Simulation summary

PBEsol on HSE06 geometries run on rutile tin dioxide (P4_2/mnm, #136), point defect S_O, charge +1, spin 1/2, about C2v symmetry, nucleus: Sn with 5 O at 1.91 to 2.08 Å and 1 S at 2.36 Å, 2.36 Å from the atom with the most spin (remark: this charge is never the stable one; the isotropic part lacks core polarization) finished: ¹¹⁹Sn isotropic hyperfine parameter = 106 MHz, ¹¹⁹Sn dipolar hyperfine coupling T (A∥ = a_iso + 2T) = 2.15 MHz